DFT results

Q: What does DFT-PBEsol give for the (11-20) face of WMoCrC3 in P3m1 (5.7 Å film)?
A: The electronic density of states near the Fermi level (within about 0.2 eV) is 0.610 states/eV per atom.